## (10-1) BBaLaS4 surface (P21/m, no. 11), B-terminated, with S beneath
DFT-r2SCAN results
change in distance of the outermost B atoms from the slab midplane on relaxation: -0.39 Å

## Ba(N3)2 (P21/m), (001) surface, ending in N over N, N and Ba, from the bulk band edges
DFT-r2SCAN results
ionization potential (IP): 6.18 eV

## MgCd4Te5 (I-4m2), (1110) surface, ending in MgCd4Te5 over MgCd4Te5, from the bulk band edges
r2SCAN+rVV10 results
E_vac − E_CBM: 4.15 eV

## CuLa3Se7Sn (P63, no. 173), substitutional N on the Se site (NSe), site 2b at 1/3 2/3 0.19, in the growth that favours it most
r2SCAN+rVV10 with HSE06 band edges results
remark: further charges may be stable
defect formation energy ΔH_D,q (q = 0, E_F = E_V): 2.97 eV
defect formation energy ΔH_D,q (q = -1, E_F = E_V): 3.55 eV

## hexagonal La2O3 (P-3m1), N on O's site next to a vacancy of O
DFT-HSE06 results
remark: the host may rearrange around N_O–v_O(+8); N_O–v_O(+8) may not be converged; a level of N_O–v_O may be missing; shallow levels aren't counted
most positive stable net charge: 8 e

## (001) S2SeZr surface (P21/m, no. 11), terminated by 2 S, with Zr beneath
r2SCAN+rVV10 results
change in distance of the outermost S atoms from the slab midplane on relaxation: 0.01 Å

## bytízite (Cu3SbSe3), Cu monovacancy (VCu), site 4c at 0.21 0.25 0.05, in the growth that favours it most
r2SCAN with HSE06 band edges results
E_form (E_F at midgap): -0.28 eV

## Cd2Zn2Te3Se (C2), (11-1) surface, ending in CdTe over ZnTe, from the bulk band edges
r2SCAN+rVV10 results
E_vac − E_CBM: 4.23 eV

## (101) stannite-type Cu2FeGeSe4 surface, terminated by half a plane of Ge, with Se beneath
DFT-r2SCAN results
surface energy γ: 0.63 J/m2

## Ga2Rh2Sr (Fddd, no. 70), isolated Si solute atom
DFT-r2SCAN results
remark: it replaces Ga; with a chemical potential of -1.39 eV for the replaced atom
impurity solution energy relative to its pure element: -1.98 eV

## stibnite Sb2S3 (Pnma), Cl on S's site, site 4c at 0.38 0.25 0.56, in the growth that favours it most
r2SCAN+rVV10 with HSE06 band edges results
E_form (E_F at midgap): 0.09 eV

## MgCuAs (P4/nmm), Mg vacancy, in the growth that favours it most
r2SCAN with HSE06 band edges results
defect formation energy ΔH_D,q (q = 0, E_F = E_V): 0.04 eV
defect formation energy ΔH_D,q (q = -1, E_F = E_V): 0.05 eV
defect formation energy ΔH_D,q (q = -2, E_F = E_V): 0.07 eV

## Ag2Br8Th (C2/m, no. 12)
r2SCAN+rVV10 results
area-normalized exfoliation energy: 9.8 meV/Å²
layer exfoliation energy (ΔE_exf): 62 meV atom⁻¹
ionisation energy I of the free-standing layer: 6.93 eV
χ (monolayer): 5.06 eV

## strontium aluminum niobate (Sr2AlNbO6) (Fm-3m, no. 225), O diffusion via vacancies, ion charge: -2, path: the easiest
r2SCAN on a learned potential's paths results
migration energy: 0.83 eV

## ordered Hf0.5Zr0.5O2 (Pc, no. 7), substitutional Mg on the Hf site adjacent to substitutional Al on the Hf site (MgHf–AlHf), an ordered alloy
DFT-HSE06 results
E_bind (Fermi level in the middle of the gap, isolated defects minus complex): -0.07 eV
E_bind (Fermi level at the conduction band minimum, isolated defects minus complex): -0.07 eV

## La3O6Y (R-3, no. 148), Y-on-La antisite (YLa)
r2SCAN with HSE06 band edges results
emission FWHM at 300 K for electron capture in charge state +1: 0.66 eV